PBEsol gives anatase-type TiO2 containing 1 oxygen vacancy and 1 Ti-site Sr for every 12 formula units (lowest arrangement found, stress-free, space group P1, the ideal anatase cell's axes a ≤ b) (remark: the same calculation in r2SCAN+rVV10 missed its lab check; the anatase cell is partly reconstructed) a soft TO mode frequency for E ∥ a of 222 1/cm, a b-axis soft-mode frequency of 61 1/cm, a soft-mode frequency along the c axis of 246 1/cm, a fraction of the a-axis ionic permittivity due to the soft mode of 0.10, a soft-mode fraction of the ionic dielectric constant along b of 0.11 and a Δε_soft/ε_ion along c of 0.11.

r2SCAN-D4//ωB97X-D3(BJ) predicts that the gas-phase ion-pair formation e⁻ + CHFCl2 → CHFCl⁺ + Cl⁻ + e⁻ (remark: not checked against measurements) has a 0 K thermochemical threshold energy of 8.24 eV.

r2SCAN+rVV10//rev-vdW-DF2 predicts that the reaction MoH2Cp2* → MoH2(Cp)* + (Cp)* on Mo/N-terminated β-Mo2N(001) (remark: this method puts whole depositions too far uphill) has a reaction energy E_rxn, non-interacting separate adsorbates of -0.38 eV.

r²SCAN gives an In atom (bonded to 6 O; 2.82 Å from the defect) at interstitial H (charge +1; as a hydroxyl; nearest metals Zn at 2.5 Å, Ga at 2.5 Å, In at 2.6 Å, Ga at 2.7 Å and In at 2.8 Å) in In-Ga-Zn oxide (amorphous, 2:1:1 metal atomic ratio) (remark: not checked against measurements; a learned potential made the glass; without the cell's charged background, about 0.2 eV higher per unit of positive charge; with the core hole its sign may differ) an initial-state In 1s binding energy relative to the average for indium in the defect-free film of -0.10 eV and a ΔEB(In 1s, initial state) with respect to the same site in the defect-free cell of -0.14 eV.

DD-PBE0 predicts that an O vacancy in amorphous In-Ga-Zn oxide (In:Ga:Zn = 3:2:1) (174-atom sample no. 3, Fermi level at the conduction band minimum, against ½O2) (remark: a learned potential made the glass; not checked against measurements) has an E_f at the most stable site (q = +2) of 2.71 eV and an E_f at the most stable site (q = 0) of 2.67 eV.

transition-state theory on ωB97M-V//r2SCAN+rVV10 with a CCSD(T) cluster correction gives the reaction CH3* → CH2* + H* (decomposition of an adsorbed fragment; the group's H moves to a surface C atom that is bonded to its site) at the two atoms of one dimer (C-CH3 and bare C) on otherwise H-covered diamond(001)-2×1 (1.01 nm² cell) (remark: r2SCAN+rVV10 missed its lab check on barriers) a base-10 logarithm of the barrier-crossing rate constant in s⁻¹ at 700 °C of 4.6, a base-10 logarithm of the barrier-crossing rate constant in s⁻¹ at 900 °C of 6.0 and a base-10 logarithm of the barrier-crossing rate constant in s⁻¹ at 1100 °C of 7.0.

r²SCAN gives diffusion of interstitial Li in wurtzite aluminium nitride [#186] (path: the lowest for long-range travel along one line, charge +1) (remark: not checked against measurements) a lowest principal value of the elastic dipole difference, saddle point minus orientation-averaged ground state (positive = expansive) of -1.6 eV, a second-largest eigenvalue of the migration dipole tensor P_sad − ⟨Pgs⟩, ground state averaged over its orientations, positive sign for dilation of 4.6 eV and a largest principal value of the saddle-point elastic dipole tensor relative to the orientationally averaged ground-state dipole tensor (positive for lattice expansion) of 4.6 eV.

LAK on r2SCAN geometries gives an O atom (neighbours Ga at 1.82 Å (which has 3 O), Zn at 1.98 Å (4 O), In at 2.14 Å (5 O); 2.84 Å from the defect) at an O vacancy (charge +1; the missing O was bonded to 1 In and 2 Ga; nearest metals Ga at 1.7 Å, In at 2.2 Å, Ga at 2.5 Å, Zn at 3.0 Å and Ga at 3.5 Å) in low-density a-InGaZnO4 (ρ = 5.53 g/cm³) (remark: a learned potential made the glass; it may ionize in a larger cell; this form is never the stable one in HSE06) a s contribution to the local spin moment in the PAW sphere of 0.004 electrons and a l = 1 projected spin population in the atom's PAW augmentation sphere of 0.063 electrons.